{"formula": "IrSbSc", "sg": "#62", "xc": "r2SCAN", "formation energy [eV per atom]": -0.9}